{"formula": "SrPt3O6", "sg": "Cmmm", "xc": "r2SCAN", "calculated density [g/cm³]": 10.33, "formation energy with respect to competing phases [meV atom⁻¹]": 27, "cohesive energy (E_coh) [eV atom⁻¹]": 4.76}
{"formula": "HfTa4B6", "sg": "Cmmm", "xc": "r2SCAN", "formation energy per atom [eV atom⁻¹]": -0.9}